Calculated properties

| compound | case | method | remark | passivation reaction energy (negative if exothermic) exchanging atoms with α-rhombohedral B and Si (Fermi level at mid-gap of Si) [eV] |
|---|---|---|---|---|
| (Si2O)≡B in place of (Si2O)≡Si• near the HfSiO4/Si(001) interface | 0.7 Å into the Si from interface 1, the upper (001) face of Si against HfSiO4 | HSE06 hybrid DFT | one site in one model; includes a wider rearrangement of the stack; not checked against measurements | 1.32 |